Calculated properties

Q: What does B3LYP give for yttrium aluminum garnet (Y₃Al₅O₁₂)?
A: The highest zone-centre mode frequency (LO/TO splitting included) is 857 1/cm.

Q: What does B3LYP give for alpha-Sn (remark: the same as without the splitting, since it has no polar mode)?
A: The highest zone-centre mode frequency (LO/TO splitting included) is 183 1/cm.
Experiment gives it a zone-centre LO phonon of 6 THz, or 200 cm⁻¹ (α, 90 K, inelastic neutron scattering).

Task: estimate the r²SCAN+D3 result for the tungsten telluride WTe₂ (Pmn2₁) (remark: the same as without the splitting, since it is a metal in r²SCAN+D3).
Answer: highest zone-centre mode frequency (LO/TO splitting included) 240 1/cm

Task: estimate the BLYP result for K₃SbS₄ (Cmc2₁).
Answer: highest zone-centre mode frequency (LO/TO splitting included) 352 1/cm

Q: What does LDA give for β-Bi₂Mo₂O₉?
A: The highest zone-centre mode frequency (LO/TO splitting included) is 915 1/cm.

Task: estimate the LDA result for β-MnS (remark: the same as without the splitting, since it is a metal in LDA).
Answer: highest zone-centre mode frequency (LO/TO splitting included) 464 1/cm

Task: estimate the r²SCAN+D4 result for rock-salt NaBr (Fm-3m).
Answer: highest zone-centre mode frequency (LO/TO splitting included) 210 1/cm and long-wavelength LO phonon frequency ω_LO 210 1/cm
When it is measured, the zone-centre LO phonon is 26.2 meV (300 K).

Task: estimate the BLYP result for spinel ZnCr₂O₄.
Answer: highest zone-centre mode frequency (LO/TO splitting included) 630 1/cm

Q: What does r²SCAN+rVV10 give for MgO (Fm-3m)?
A: The highest zone-centre mode frequency (LO/TO splitting included) is 725 1/cm and the long-wavelength LO phonon frequency ω_LO is 725 1/cm.
Measurements on MgO (Fm-3m) find a zone-centre LO phonon of 718 cm⁻¹ (cubic, 298 K).

Task: estimate the BLYP result for zircon-type NdVO₄.
Answer: highest zone-centre mode frequency (LO/TO splitting included) 896 1/cm

Q: What does r²SCAN+D4 give for Mg2Si (Fm-3m)?
A: The highest zone-centre mode frequency (LO/TO splitting included) is 357 1/cm and the long-wavelength LO phonon frequency ω_LO is 357 1/cm.
Measurements on it find a zone-centre LO phonon of 350 cm⁻¹ (300 K, free-carrier Drude term subtracted, dispersive Fourier reflection spectroscopy).

Q: What does BLYP give for the bismuth copper sulfide BiCu₃S₃ (P2₁2₁2₁)?
A: The highest zone-centre mode frequency (LO/TO splitting included) is 304 1/cm.

Task: estimate the PBE+D3 result for scheelite LiYF₄.
Answer: highest zone-centre mode frequency (LO/TO splitting included) 570 1/cm

Q: What does vdW-DF3-opt2 give for Ti₂InC MAX phase (remark: the same as without the splitting, since it is a metal in vdW-DF3-opt2)?
A: The highest zone-centre mode frequency (LO/TO splitting included) is 638 1/cm.

Task: estimate the PBE0 result for Be (P63/mmc) (remark: the same as without the splitting, since it has no polar mode).
Answer: highest zone-centre mode frequency (LO/TO splitting included) 715 1/cm

Q: What does r²SCANh give for rock-salt RbCl (Fm3̄m)?
A: The highest zone-centre mode frequency (LO/TO splitting included) is 173 1/cm and the long-wavelength LO phonon frequency ω_LO is 173 1/cm.
In the lab, it shows a zone-centre LO phonon of 171 cm⁻¹ (at 77 or 295 K).

Q: What does AM05 give for 211 MAX phase Nb₂AlC (remark: the same as without the splitting, since it is a metal in AM05)?
A: The highest zone-centre mode frequency (LO/TO splitting included) is 659 1/cm.

Q: What does B3LYP give for ZrSnS3 (Pnma) (remark: it relaxed far from the starting structure)?
A: The highest zone-centre mode frequency (LO/TO splitting included) is 330 1/cm.

Q: What does PBE0 give for kyawthuite (BiSbO₄) (C2/c)?
A: The highest zone-centre mode frequency (LO/TO splitting included) is 803 1/cm.

Task: estimate the r²SCANh result for the zirconium sulfide ZrS₃ (P2₁/m).
Answer: highest zone-centre mode frequency (LO/TO splitting included) 555 1/cm

Q: What does LDA give for zero-dimensional perovskite Cs4PbBr6 (R-3c)?
A: The highest zone-centre mode frequency (LO/TO splitting included) is 135 1/cm.

Q: What does revPBE give for cubic ZrO2 (Fm-3m)?
A: The highest zone-centre mode frequency (LO/TO splitting included) is 624 1/cm and the long-wavelength LO phonon frequency ω_LO is 624 1/cm.
Experiment gives it a zone-centre LO phonon of 680 cm⁻¹ (fluorite).

Q: What does r²SCANh give for ZnAl2O4 spinel (Fd-3m)?
A: The highest zone-centre mode frequency (LO/TO splitting included) is 844 1/cm.

Q: What does r²SCAN+D4 give for α-CsCl (Pm3̄m)?
A: The highest zone-centre mode frequency (LO/TO splitting included) is 159 1/cm and the long-wavelength LO phonon frequency ω_LO is 159 1/cm.
As measured, it has a zone-centre LO phonon of 165 cm⁻¹ (CsCl type, infrared reflectivity oscillator fit).

Task: estimate the r²SCAN+D3 result for the sodium titanium oxide Na₂Ti₃O₇ (P2₁/m).
Answer: highest zone-centre mode frequency (LO/TO splitting included) 966 1/cm

Task: estimate the rev-vdW-DF2 result for the mercury chromium sulfide HgCr₂S₄ (Fd3̄m) (remark: the same as without the splitting, since it is a metal in rev-vdW-DF2).
Answer: highest zone-centre mode frequency (LO/TO splitting included) 370 1/cm

Q: What does vdW-DF2 give for AlTi₄N₃ MAX phase (remark: the same as without the splitting, since it is a metal in vdW-DF2)?
A: The highest zone-centre mode frequency (LO/TO splitting included) is 557 1/cm.

Task: estimate the B3LYP result for delafossite CuGaO₂ (R3̄m).
Answer: highest zone-centre mode frequency (LO/TO splitting included) 740 1/cm

Q: What does r²SCAN+D4 give for perovskite RbCoF₃ (remark: with PBEsol+U's ε∞)?
A: The highest zone-centre mode frequency (LO/TO splitting included) is 471 1/cm.

Task: estimate the BLYP result for 1T-PtS₂ (remark: it relaxed far from the starting structure).
Answer: highest zone-centre mode frequency (LO/TO splitting included) 309 1/cm